Simulation summary

At the r2SCAN+rVV10 level, one H2 molecule in InGaZnO$_{4}$ in the amorphous state (remark: not checked against measurements; a learned potential made the glass; for the intact gas, which may also react with the glass; in some cells the energy may include a settling of the glass, or a lower path may be missing, or the gas reacts beyond the saddle) shows a median E$_{a}$ for diffusion (highest transition state on the easiest route through the glass vs. the most stable site, n = 5 cells) of 1.58 eV and a diffusion activation barrier E$_{D}$ with zero-point vibrational energy (deepest well to the highest point on the easiest path through the amorphous matrix, median for 5 cells) of 1.63 eV.
At the r2SCAN on r2SCAN+rVV10 geometries level, an N atom (in N2; bonded to N, and to Ni of the surface) of reacted N2O (split into N2 (on Ni) and O (on Si)) on pristine NiSi(010) in the Pnma setting with b as the smallest lattice parameter (adsorbed at an areal density of 0.89/nm²) (remark: the thin slab distorts; the surface is metastable, as it has a lower form; other products may be lower) shows a Bader charge on N in the ground state of -0.41 e, a q$_{Bader}$(N) with the core hole (hole charge included) of -0.81 e and a core-hole-induced increase in the adsorbate's Bader electron count (overestimates CT) of 0.94.
At the RPBE on rescaled r2SCAN geometries level, the Mg_Cu + N_i defect complex in copper (Fm-3m, no. 225) (4.05 Å pair in a 108-site cell, 1 host atom common to both first shells, N–Cu coordination number 6) (remark: not checked against measurements) shows a binding energy E$_{b}$ (positive values indicate an attractive interaction) of 0.016 eV.
At the r2SCAN+rVV10 level, a 2-atom Mo nanocluster on the hydroxylated α-Al$_{2}$O$_{3}$(0001) surface carrying 15.3 bridging OH per nm² (lowest-energy structure found, unreacted with the surface) (remark: this method missed its lab check; rests on an intact structure that is metastable against reacting with the surface) shows an energy gain per atom on clustering of isolated adatoms (positive if clustering is favourable) of 1.44 eV and an energy to remove one atom from the cluster as an isolated adatom of 2.88 eV.
At the HSE06-D3//r2SCAN+rVV10 level, MoCl$_{5}$ adsorbate on the (101) surface of α-cristobalite SiO$_{2}$ with a single silanol coverage of 4.9 per nm² (molecular adsorption, coverage 0.61 nm⁻²) (remark: the same calculation in r2SCAN+rVV10 missed its lab check) shows an adsorption energy E$_{ads}$ (negative = exothermic) of -1.04 eV.
At the r2SCAN-D4//ωB97X-D3(BJ) level, the gas-phase ion-pair formation e⁻ + AlH2(hmds) → AlH2⁺ + hmds⁻ + e⁻ (hmds: bis(trimethylsilyl)amido) (remark: not checked against measurements) shows a thermodynamic threshold (T = 0 K) of 9.32 eV.
At the optB88-vdW//rev-vdW-DF2 level, the reaction Ir(Me-amd)* → Ir* + Me-amd* on Ir(111) (Me-amd: N,N'-dimethylacetamidinate) (remark: this method puts whole depositions too far uphill) shows an energy of reaction with all species adsorbed separately of 0.27 eV.
At the optB88-vdW//rev-vdW-DF2 level, CH3CNHCH adsorbed on Ru(0001) (remark: the same calculation in rev-vdW-DF2 missed its lab check) shows an energy of formation from CH$_{4}$(g), NH$_{3}$(g) and H$_{2}$(g) of 2.57 eV.
According to r2SCAN meta-GGA, Ta substituting for Al (Ta$_{Al}$) in CuAu-ordered GaAlAs$_{2}$ (P-4m2, no. 115) (alloy with an ordered atomic arrangement) has a QTAIM charge of the Ta atom with the defect in the +2 charge state of 1.59 e, a QTAIM charge of the Ta atom with the defect in the +1 charge state of 1.46 e and a QTAIM charge of the Ta atom with the defect in the 0 charge state of 1.30 e.
According to ωB97M-V//ωB97X-D3(BJ), the gas-phase dissociative ionization e⁻ + Mo(NtBu)(NH2)2 → Mo(NtBu)(NH2)⁺ + NH2 + 2 e⁻ (remark: not checked against measurements; a ground state's spin is unsure) has a thermodynamic threshold (T = 0 K) of 10.08 eV.
According to r2SCAN meta-GGA, Be on Al's site at the top of the slip by 1/6[11-2] on (111) in Al (Fm-3m) (remark: not checked against measurements) has a ΔE$_{seg}$ (site adjacent to the fault plane, nearest position, negative = segregation favored) of 0.006 eV, a minimum segregation energy among sites near the fault, negative if attractive of -0.008 eV and a Δγ per 1% of sites (dilute random solution estimate) of 0.8 mJ/m².
At the r2SCAN+rVV10 level, a single H adatom on bare rutile TiO2(110) (remark: may depend on the cell and k-mesh; depends on the slab's thickness) shows a shortest distance to an O atom at the transition state of the lowest-barrier hop of 1.14 angstrom, an adatom height at the transition state of the easiest hop, relative to the clean surface's outermost atom of -0.20 angstrom, a net Bader charge at the saddle point of the lowest-energy hopping path of 0.62 e and a magnitude of the adatom's Hirshfeld spin moment at the transition state of the lowest-barrier hop of 0.00 Bohr magnetons.
At the r2SCAN meta-GGA level, the Σ3 (111)[1-10] symmetric tilt grain boundary in bcc W (pulled along its normal at 0 K with the lateral lattice held, 30-site bicrystal 4.5 Å across at its narrowest with boundaries 14 Å apart, 450 eV cutoff, strain counted from the clean bicrystal's length) (remark: not fully relaxed) shows a maximum void radius (center to nearest nucleus) at 24% strain of 3.5 angstrom and a largest lateral slip between neighbouring atoms (at 24% strain) of 0.4 Å.
At the DD-r2SCAN level, Fe on La's site in hexagonal La2O3 (P-3m1) (in its lowest form at each charge) (remark: not checked against measurements) shows a relaxation volume ΔV$_{rel}$ of the 0 charge state of -3.3 Å3.
According to r2SCAN meta-GGA, Sb on a lattice site complexed with a H interstitial defect (Sb$_{Si}$–H$_{i}$) in c-silicon (charge 0, C3v symmetry, local vibrational mode: the highest of 2, mainly a stretch of Si-H) has a harmonic frequency shift on replacing the defect's hydrogen with deuterium of -492.5 cm-1, a harmonic H/D frequency ratio with the defect's H replaced by D of 1.397 and a ²⁸Si→³⁰Si isotope shift of the harmonic frequency for one Si atom 1.56 Å from the defect's H of -1.3 cm-1.
According to r2SCAN+rVV10//rev-vdW-DF2, SiFN(CH$_{3}$)$_{2}$* → N(CH$_{3}$)$_{2}$* + SiF* on Si-terminated Mo$_{3}$Si(110) (remark: not checked against measurements) has an energy of reaction with all species adsorbed separately of 0.40 eV.